{"formula": "CsNiCl3-type cesium cadmium tribromide", "case": "(10-10) facet, film 19.8 angstroms in thickness", "xc": "r²SCAN", "electron affinity [eV]": 2.43}
{"formula": "Sn3GeTe2S2Se4", "case": "sheet", "xc": "PBEsol", "density of states within about 0.4 eV of the Fermi level [states/eV per atom]": 0.234}
{"formula": "Si3N4 (trisilicon tetranitride)", "case": "(0001)-cut slab, film thickness ~7 Å", "xc": "PBE", "ionization energy [eV]": 5.76}
{"formula": "wurtzite aluminium arsenide", "case": "(10-10) facet, film 3.5 angstroms in thickness", "xc": "GLLB-SC", "computed smallest direct gap [eV]": 4.258, "experiment": "bulk AlAs (zincblende, F-43m): smallest direct gap 3.14 eV (300 K, transmission)"}